Formula  Symmetry  Case  Theory  Remark  Result
reaction Ir(EtCp)(CO)2* + O* → Ir(CO)2* + cyclo[C(CH2CH3)(O)CHCHCHCH]* on Ir(111)  -  -  optB88-vdW//rev-vdW-DF2  the same calculation in rev-vdW-DF2 missed its lab check; the saddle is only one stage's, and another may be higher; a lower path, on which other bonds change too, may exist; a much lower path may exist; DFT didn't follow the whole path  Ea relative to separately adsorbed reactants 1.57 eV
adsorbate-free W (110) facet  -  C atom (bonded to 2 H, O and C) of intact adsorbed EtOH, θ = 0.88 nm⁻²  r²SCAN ΔSCF on r²SCAN+rVV10 geometries  not checked against measurements  core-level C 1s binding-energy shift (relative to C bonded to 2 H, O and C in gaseous EtOH, after adding the adsorbate-free surface's work function) -0.63 eV; initial-state part of the C 1s shift (relative to C bonded to 2 H, O and C in gaseous EtOH, after adding the adsorbate-free surface's work function) 1.83 eV; final-state (screening) part of the C 1s shift (relative to C bonded to 2 H, O and C in gaseous EtOH, after adding the adsorbate-free surface's work function) -2.46 eV
gaseous PtS2  -  name: platinum disulfide  binary-encounter-Bethe (BEB) theory on Hartree-Fock orbitals with an ωB97M-V threshold  not checked against measurements; its ionization threshold is unsure; Hartree-Fock's electronic state may differ from DFT's; spin-contaminated  total EI cross section (70 eV) 12.1 Å²; total EI cross section (100 eV) 11.7 Å²; total EI cross section (200 eV) 9.19 Å²; total EI cross section (500 eV) 5.39 Å²; total EI cross section (1000 eV) 3.26 Å²
bare monoclinic HfO2(-111)  -  ordered monolayer of the thiol C12H10S (R-SH → RS* + H*, R = biphenyl-4-yl, H* on a surface anion), 4.58 molecules per nm², 2 per cell  optB88-vdW on rev-vdW-DF2 geometries  this kind of calculation missed its lab check; such changes were mostly too negative; protons moved, so the layer isn't quite the equation's product  coating-induced work function change Δφ from the vacuum level shift under flat-band conditions -1.15 eV
Mo2N  I41/amd  free-standing wire, 0.55 nm across and running along [110],, 12 atoms per unit cell, composition Mo8N4  PBEsol on rescaled r²SCAN geometries  partly reconstructed from the ideal cut; functionals differ widely on its moments; its moments gain little, and may vanish with more k-points  smeared DOS at EF (Fermi level inside the gap) 0.390 states/(eV atom)
ferroelectric orthorhombic ZrO2  -  W_Zr  HSE06  a further charge may be stable  highest stable charge q 2 e
α-cristobalite SiO2(101) with 4.9 single silanols per nm²  -  F atom (in F4P; bonded to P; F-P 1.60 Å; one of 2 alike) of reacted PF5 (split into F4HOP (with OH from the slab, with no bond to the surface) and F (on Si)), coverage 0.61 per nm²  r²SCAN ΔSCF on r²SCAN+rVV10 geometries  not checked against measurements; other products may be lower  chemical shift ΔEb of the F 1s photoelectron line against its mean position for the different P-bonded F atoms in PF5 vapour -2.22 eV; initial-state part of the F 1s shift (relative to F bonded to P in gaseous PF5, the mean over its unlike such atoms) -1.48 eV; final-state (screening) part of the F 1s shift (relative to F bonded to P in gaseous PF5, the mean over its unlike such atoms) -0.74 eV
β-Si3N4(0001) with NH2 and NH coverages of 6.0 and 6.0 nm⁻²  -  band of the Si-N stretch of NH2 bonded to Si (mixed with the motion of the slab's own bonds; one mode per cell) at the reacting site after the step N-H* + Hf(NEtMe)4 → N-Hf(NEtMe)3* + HNEtMe, cell area 1.5 nm²  rev-vdW-DF2  the product may have lower forms  mean length of the bonds involved in the stretch 1.724 angstrom
zinc-blende InAs  F-43m  interstitial Cu, charge +1, no free-carrier scattering, 1e20 defects/cm³  PBEsol (partly with r²SCAN force constants) + T-matrix and Boltzmann transport  the same calculation in r2SCAN missed its lab check on dopants that give free carriers; the defect's scattering is probably a little low; the host's gap nearly or wholly closes in this functional  phononic thermal conductivity kph at 200 K 19.2 W m⁻¹ K⁻¹; phononic thermal conductivity kph at 400 K 9.93 W m⁻¹ K⁻¹; phononic thermal conductivity kph at 600 K 6.53 W m⁻¹ K⁻¹
formation of SiH3(CH2CH3) and SiF3(OH) from SiF3(CH2CH2SiH3) and H2O in aqueous solution  -  pure water as a continuum only, non-dissociated solutes at 1 mol/L  PBE0-D3(BJ)/SMD//B3LYP-D4  checked against only a few measurements  reaction Gibbs energy ΔrG at 25 °C -87.3 kJ mol⁻¹
amorphous InGaZnO4 of low density (4.75 g/cm³)  -  In atom (bonded to 5 O at 2.03 to 2.23 Å), defect-free, quenched sample 2  LAK on r²SCAN geometries  such values missed their lab check, which had only other elements; a learned potential made the glass  QCC C_Q for In-115 403 MHz
initially bare Ru(0001), after adsorbing 23.8 F per nm²  -  0.76 nm² cell  r²SCAN+rVV10  a rebuilt layer, which a real surface needn't reach  mean net Bader charge before modification, lifted surface Ru atoms bonded to 6 added F atoms -0.06 e; mean net Bader charge after modification, lifted surface Ru atoms bonded to 6 added F atoms 2.27 e
clean Ge(001)-(2×1)  -  reaction SiH3CH3(g) → SiH2CH3* + H* (dissociative adsorption) at the two atoms of one dimer (bare Ge and bare Ge), 2.56 nm² surface cell  rev-vdW-DF2//r²SCAN+rVV10  r2SCAN+rVV10 missed its lab check on barriers  Ea (relative to the adsorbed state) 0.69 eV; ETS relative to separated reactants 0.31 eV; reverse activation energy 1.54 eV; maximum uphill energy along the reaction pathway, from any state to any later one 0.69 eV
formation of CH3COOH and SiHF(GeH3)(OGeH3) from CH3C(O)OOH and SiHF(GeH3)2 in aqueous solution  -  pure water as a continuum only, non-dissociated solutes at 1 mol/L  LC-ωPBE-D3(BJ)/SMD//B3LYP-D4  checked against only a few measurements  reaction Gibbs energy ΔrG at 25 °C -454.9 kJ mol⁻¹
Al-rich antiphase domain boundary on (1 0 0), displacement 1/2[1 -1 1], in CsCl-type NiAl  -  -  RPBE  not checked against measurements  APB energy, Al-rich limit (μ_Al of elemental Al) 0.227 J m-2
cubic diamond (C)  -  Fe_i, q = -1, spin S = 1/2  HSE06  rough, as its spin state depends on the k-points  Fe–C distance (7th nearest C atom) 1.82 angstrom; k_stretch(Fe–C) for the 7th nearest C 17.6 eV/Å²; interatomic distance r between Fe and its 8th–9th closest C atoms 2.03 angstrom; radial spring constant between iron and the 8th to 9th closest carbon atoms 7.8 eV/Å²